Compound, System, Method, Remark, Result
dried a-SiO2 slab with a free OH coverage of 1.4 nm⁻² and strained Si exposed at the surface, "O atom (bonded to C and Si) of intact adsorbed Si(nPr)(OMe)3, at a coverage of 0.69/nm²", r²SCAN ΔSCF on r²SCAN+rVV10 geometries, "its lab check passed, but had no case like this; one small patch, and a learned potential made the glass; the surface is metastable, as it has a lower form", "core-level O 1s binding energy (from the vacuum level of the adsorbate-free surface, calibrated to one measured line) 538.45 eV; core-level O 1s binding-energy shift (relative to the substrate's own line) 0.28 eV; initial-state part of the O 1s shift (relative to the substrate's own line) 0.25 eV; final-state (screening) part of the O 1s shift (relative to the substrate's own line) 0.03 eV"
amorphous Al2O3 with a surface fluorine density of 7.2 nm⁻², "surface O atom (bonded to Al, and to Ti of the adsorbate; 0.4 Å above the adsorbate-free surface's top heavy atom) beside intact adsorbed TiCl4, at a coverage of 0.90/nm²", PBEsol ΔSCF on r²SCAN+rVV10 geometries, "its lab check passed, but had no case like this; one small patch, and a learned potential made the glass; the surface is metastable, as it has a lower form; partly dissociated, with a bond stretched by over 18%; a bond of the surface opens", "core-level O 1s binding energy (from the vacuum level of the adsorbate-free surface, calibrated to one measured line) 537.28 eV; core-level O 1s binding-energy shift (relative to the substrate's own line) -0.46 eV"
bare monoclinic HfO2(-111), "surface O atom (bonded to 2 Hf, and to C of the adsorbate; level with the adsorbate-free surface's top heavy atom) beside intact adsorbed hexafluoroacetylacetone (enol), coverage 0.76 per nm²", PBEsol ΔSCF on r²SCAN+rVV10 geometries, "its lab check passed, but had no case like this; at best metastable, as a reacted form is lower", "core-level O 1s binding energy (from the vacuum level of the adsorbate-free surface, calibrated to one measured line) 537.20 eV; core-level O 1s binding-energy shift (relative to the substrate's own line) 1.55 eV"